{"compound": "Sr3Ge2C6H3", "space_group": "R3m, rhombohedral", "method": "PBEsol", "formation energy [eV/atom]": -0.32}
{"compound": "BaH3Pd", "space_group": "I4/mcm, tetragonal", "method": "r2SCAN", "formation energy [eV/atom]": -0.56}